{"compound": "gallium zinc oxide (amorphous, 1 Ga per 5 Zn)", "system": "Zn atom (bonded to 4 O; 3.67 Å from the defect) at interstitial H (charge -1; as H on metal; nearest metals Zn at 1.8 Å, Zn at 1.8 Å, Zn at 2.6 Å, Zn at 2.8 Å and Zn at 2.8 Å)", "method": "DFT (r2SCAN)", "remark": "such values missed their lab check; a learned potential made the glass; usually not the lowest form at this charge", "⁶⁷Zn NMR quadrupolar coupling parameter C_Q [MHz]": -18.5, "quadrupolar asymmetry parameter η_Q": 0.19}